First-principles data

[PBEsol+D3(BJ)] H₂InI₂Br₃ (P1, no. 1): electron effective mass = 0.61 m0